Calculated properties

crystal & symmetry & system & theory & result \\
\hline
As1 Ge1 P1 Zn1 & Cc, No. 9 & Sb$_\text{Ge}$ & r2SCAN with HSE06 band edges & emission width at 300 K (hole capture at charge 0) 0.26 eV \\
vacancy-ordered double perovskite Cs$_{2}$TeCl$_{6}$ & - & (331) surface, terminated by 2 Cl (out of CsCl$_{3}$) over CsCl (out of CsCl$_{3}$) and Te & r2SCAN+rVV10 & outer atoms move out from slab middle (Cl) -0.01 Å \\